Calculated properties

monoclinic As3 Cd2 Ge2 P1 (11-1) surface (C2)
functional: r2SCAN
surface energy: 0.61 J/m2

cubic Y<sub>4</sub>Ir<sub>7</sub>Ga<sub>6</sub> intermetallic (Im-3m), (100) slab
functional: r2SCAN
surface energy: 1.80 J/m2

tetragonal P2 Si1 Zn1 (210) surface (P-4m2)
functional: r2SCAN
surface energy: 1.00 J/m2

cubic sodium tin bromide Na<sub>6</sub>SnBr<sub>8</sub> (100) surface (Fm-3m)
functional: r2SCAN
surface energy: 0.15 J/m2